We ran r2SCAN+rVV10 on the removal of one surface atom as GeF4(g) on Si0.5Ge0.5(100)-(2×1), one Cl on each dimer atom, with 6.5 Cl nm⁻² subsequently substituted by F (1.23 nm² surface cell) (remark: not checked against measurements; a rebuilt layer, which a real surface needn't reach; an upper bound; one random arrangement of the alloy) and found that its E_rem, lowest value among the sites found, any ligands sourced from the surface is 6.14 eV.